Crystal; Symmetry; Functional; Calculated bandgap energy [eV]
Sr2BiRhO6; P2_1/c, No. 14; DFT (r2SCAN); 0.33
TlScMo2O8; P-3m1, No. 164; r2SCANh; 4.77
BiAuBr6; P-1; hybrid DFT (HSE06); 2.14
LiTlMgTe2; I-4m2, No. 119; r2SCAN+rVV10; 1.88
BaPd3Sn2; P6mm, No. 183; DFT (r2SCAN); 0.00
KCd3InO5; R3m, No. 160; hybrid DFT (HSE06); 0.05
Ge2O3Cl2; R-3, No. 148; r2SCAN+rVV10; 4.43
Li3Mg2ZnN3; I-4m2, No. 119; hybrid DFT (HSE06); 3.04
LiAsO3; C2/c, No. 15; hybrid DFT (HSE06); 5.41
ScOCl; Pmmn, No. 59; HSE06+D3; 6.02
chalcopyrite BeSiAs2; -; DFT (PBE); 1.05
Li2BaCdAs2; P2/m, No. 10; hybrid DFT (HSE06); 1.00
CdAu2O4; I4_1/a, No. 88; hybrid DFT (HSE06); 2.98
Na2Zn4O5; C2/m, No. 12; hybrid DFT (HSE06); 2.54
Na2BeCl4; Pnma; r2SCAN0; 8.15
LiCa3Ag2As3; Amm2, No. 38; DFT (PBE); 0.07